Simulation summary

We ran r2SCAN+D3(BJ) on C10H8Br2Cl2N2Pd in P-1 (remark: doubtful) and found that its effective mass of electrons is 7.72 mₑ.